First-principles data

Formula; Symmetry; Method; Result; expt.
Mn2CuBi2 intermetallic; P-6m2, No. 187; r2SCAN meta-GGA; "site magnetic moment (max.) 4.14 μ_B; magnetization 0.88 T; absolute spin polarisation at the Fermi level 5 %; FM stabilisation energy against the most favourable competing order 99 meV per magnetic atom"; -
CaMgPd intermetallic; P-62m, No. 189; DFT (PBE); "modulus of elasticity in shear 22 GPa; Young's modulus (Y) 59 GPa"; -
RaF2; P4/nmm; HSE06 hybrid DFT; calculated lowest direct bandgap 7.90 eV; -
NaPt3O6 (sodium platinum oxide); Cmmm, No. 65; r2SCAN meta-GGA; "modulus of elasticity in shear 72 GPa; Young's modulus (Y) 191 GPa"; -
KSb (potassium antimonide); C222_1, No. 20; HSEsol; "calculated lowest direct bandgap 1.04 eV; crystal density 3.41 g/cm^3"; "KSb (LiAs type, P21/c): density 3.571 g/cm³ (single crystal, X-ray density, X-ray diffraction); KSb (P21/c): band gap 0.9 eV"
perovskite CaTaO2N; -; DFT (PBE); mean atomic volume 12.4 Å^3/atom; -
Ba3P2Se8; P-3m1, No. 164; r2SCAN+rVV10; calculated bandgap energy 0.94 eV; -
ErCl3 (erbium chloride); Cmcm, No. 63; vdW-DF3-opt2; formation enthalpy -2.50 eV per atom; ErCl3 (C2/m): formation enthalpy -970 kJ/mol (298 K)
ScRu3B (scandium ruthenium boride); Pm-3m, No. 221; DFT (PBE); mean atomic volume 14.0 Å^3/atom; -
layered perovskite K2MgF4; -; HSE06 hybrid DFT; calculated bandgap energy 8.68 eV; -
MnVN2; P4/mmm; r2SCAN meta-GGA; "site magnetic moment (max.) 3.25 μ_B; magnetization 0.00 T; absolute spin polarisation at the Fermi level 0.0 %; FM stabilisation energy against the most favourable competing order -120.6 meV per magnetic atom"; -
La2MoO6 (lanthanum molybdenum oxide); R-3, No. 148; r2SCAN meta-GGA; net magnetic moment μ 0.00 μB/atom; -